Calculated properties

Calculations on Al_Hf–F_i in monoclinic hafnia (P21/c, no. 14) (charge -1, spin 1/2, about C1 symmetry, nucleus: Hf with 7 O at 2.06 to 2.36 Å and 1 F at 2.20 Å, 2.24 Å from the atom with the most spin) with DD-PBE0 on HSE06 geometries (remark: this charge is never the stable one) yield a net spin on the atom (in its Voronoi cell) of -0.002 electrons.